Computed values

In₃GaAs₃P (space group P4/mmm, No. 123) by PBEsol -> average volume per atom 21.1 A^3/atom
SrLuFe2O5 (space group P4/mmm) by PET-OMat-S (machine-learned potential) -> average volume per atom 12.6 A^3/atom